cubic MgZn₇Se₈ (space group F4̄3m) by DFT (r2SCAN) (remark: signs depend on the cell's orientation) → piezoelectric strain tensor component d14 0.8 pC/N
LaAlWO6 (space group P312) by DFT (r2SCAN) (remark: signs depend on the cell's orientation) → piezoelectric strain tensor component d14 -20.2 pC/N, piezoelectric strain tensor component d22 -3.5 pC/N
langasite Ba₃Co₃(TeO₆)(PO₄)₂ by r2SCAN+U and HSE06 (remark: signs depend on the cell's orientation) → piezoelectric strain tensor component d11 -8.9 pC/N, piezoelectric strain tensor component d14 4.7 pC/N
hexagonal SrCaP₂ (space group P6̄2m) by r2SCAN+rVV10 and r2SCAN (remark: signs depend on the cell's orientation) → piezoelectric strain tensor component d11 -1.7 pC/N
MgGa2SiN4 (space group I-42m) by DFT (r2SCAN) (remark: signs depend on the cell's orientation) → piezoelectric strain tensor component d14 -2.7 pC/N, piezoelectric strain tensor component d36 -5.0 pC/N
tetragonal CaLaAlO₄ (space group I4mm) by DFT (r2SCAN) (remark: signs depend on the cell's orientation) → piezoelectric strain tensor component d15 -3.1 pC/N, piezoelectric strain tensor component d31 7.7 pC/N, piezoelectric strain tensor component d33 -19.4 pC/N
triclinic Li₃Nb₄O₁₂ (space group P1) by r2SCAN and HSE06 (remark: signs depend on the cell's orientation) → piezoelectric strain tensor component d11 -12.1 pC/N, piezoelectric strain tensor component d12 10.2 pC/N, piezoelectric strain tensor component d13 0.3 pC/N, piezoelectric strain tensor component d14 -25.0 pC/N, piezoelectric strain tensor component d15 -38.1 pC/N, piezoelectric strain tensor component d16 -33.6 pC/N
monoclinic CaAl₂Si₂O₈ (space group P2₁) by DFT (r2SCAN) (remark: signs depend on the cell's orientation) → piezoelectric strain tensor component d14 0.8 pC/N, piezoelectric strain tensor component d16 -1.9 pC/N, piezoelectric strain tensor component d21 -4.2 pC/N, piezoelectric strain tensor component d22 3.3 pC/N, piezoelectric strain tensor component d23 0.1 pC/N, piezoelectric strain tensor component d25 0.0 pC/N
orthorhombic Sr₂Al₂O₅ (space group Ima2) by DFT (r2SCAN) (remark: signs depend on the cell's orientation) → piezoelectric strain tensor component d15 -12.3 pC/N, piezoelectric strain tensor component d24 -1.4 pC/N, piezoelectric strain tensor component d31 -6.3 pC/N, piezoelectric strain tensor component d32 1.6 pC/N, piezoelectric strain tensor component d33 3.2 pC/N
rhombohedral MgZnTi₂O₆ (space group R3) by DFT (r2SCAN) (remark: signs depend on the cell's orientation) → piezoelectric strain tensor component d11 0.8 pC/N, piezoelectric strain tensor component d14 -2.4 pC/N, piezoelectric strain tensor component d15 -4.2 pC/N, piezoelectric strain tensor component d22 -0.8 pC/N, piezoelectric strain tensor component d31 -0.6 pC/N, piezoelectric strain tensor component d33 0.3 pC/N
orthorhombic Ca₂ZnP₂ (space group Cmc2₁) by DFT (r2SCAN) (remark: signs depend on the cell's orientation) → piezoelectric strain tensor component d15 -0.9 pC/N, piezoelectric strain tensor component d24 -12.1 pC/N, piezoelectric strain tensor component d31 -0.5 pC/N, piezoelectric strain tensor component d32 -13.4 pC/N, piezoelectric strain tensor component d33 17.9 pC/N
tetragonal La₄Cu₄O₄Se₃S (space group P4mm) by DFT (r2SCAN) (remark: signs depend on the cell's orientation) → piezoelectric strain tensor component d15 -2.4 pC/N, piezoelectric strain tensor component d31 0.0 pC/N, piezoelectric strain tensor component d33 -0.8 pC/N
monoclinic Ca₄MgNi₃Si₈O₂₄ (space group C2) by r2SCAN+U and HSE06 (remark: signs depend on the cell's orientation) → piezoelectric strain tensor component d34 0.2 pC/N, piezoelectric strain tensor component d36 0.0 pC/N
orthorhombic SrCa₃Ge₂ (space group Pmc2₁) by DFT (r2SCAN) (remark: signs depend on the cell's orientation) → piezoelectric strain tensor component d15 10.5 pC/N, piezoelectric strain tensor component d24 -5.7 pC/N, piezoelectric strain tensor component d31 2.3 pC/N, piezoelectric strain tensor component d32 -6.9 pC/N, piezoelectric strain tensor component d33 6.3 pC/N
orthorhombic NiAlS₂ (space group I2₁2₁2₁) by r2SCAN+U and HSE06 (remark: signs depend on the cell's orientation) → piezoelectric strain tensor component d34 0.6 pC/N, piezoelectric strain tensor component d36 0.2 pC/N
Sc2TiVO6 (space group R3) by r2SCAN+U and HSE06 (remark: signs depend on the cell's orientation) → piezoelectric strain tensor component d11 -0.1 pC/N, piezoelectric strain tensor component d14 2.3 pC/N, piezoelectric strain tensor component d15 1.0 pC/N, piezoelectric strain tensor component d22 0.3 pC/N, piezoelectric strain tensor component d31 -0.6 pC/N, piezoelectric strain tensor component d33 4.8 pC/N